Simulation summary

1. tin sulfide (Sn4S5) [#87], +1.2% biaxial strain in the (110) plane: DFT (PBEsol) lowest zone-center optical phonon frequency (negative if imaginary) 58.25 cm-1
2. LaCN2F [#63]: DFT (r2SCAN) lattice parameter a 3.877 Å, lattice parameter b 8.735 Å, unit cell dimension c 7.840 Å, density 4.952 g/cm3, mean nearest-neighbour distance 1.765 Å, C–neighbour distance averaged over the 2 closest atoms 1.221 Å
3. silver cadmium aluminum sulfide (AgCd2AlS4) [#121]: vdW-DF3-opt1 average electron effective mass 0.16 m_0
4. intermetallic CaIrSn [#129], +3% biaxial strain in the (001) plane: hybrid DFT (HSE06) calculated bandgap 0.00 eV
5. SrLaRu2Sn2 [P4mm]: optB88-vdW DOS near E_F (about ±0.2 eV) 0.802 states/eV per atom
6. sodium scandium bismuth oxide (NaScBi2O6) [#146]: r²SCAN+D3(BJ) lowest zone-center optical phonon frequency (negative if imaginary) 114.9 cm-1
7. Mn2FeSn [F-43m]: PET-OMat-S (machine-learned potential) lowest zone-center optical phonon frequency (negative if imaginary) 189.6 cm-1
8. LuTi2Ga4 [I4/mmm]: vdW-DF2 calculated bandgap 0.00 eV
9. calcium mercury selenide (CaHgSe2) [#166]: DFT (PBEsol) V/N 24.4 Å3/atom
10. Al7P2As3Sb2 [#160]: PBEsol+D3(BJ) (remark: doubtful: it includes the strain energy of another functional's geometry) formation energy from the elements -0.25 eV/atom
11. Sr2MnSeO6 [I4/m]: hybrid DFT (HSE06) (remark: not the ground state) net spin moment 0.30 Bohr magnetons per atom
12. yttrium palladium zinc oxide (Y2PdZnO6) [#148]: PBEsol+DMFT calculated bandgap 2.70 eV
13. Ge6SiC [#160], -0.5% uniaxial strain along [0001]: DFT-LDA V/N 18.8 Å3/atom
14. intermetallic Hf2Zr3In [#123]: rSCAN (remark: doubtful: it includes the strain energy of another functional's geometry) formation energy from the elements -0.12 eV/atom
15. cesium copper selenide (CsCuSe) [#63]: DFT (PBEsol) bulk elastic modulus 16 GPa
16. intermetallic NbIr2Cu [#123]: DFT (r2SCAN) lowest zone-center optical phonon frequency (negative if imaginary) 82.06 cm-1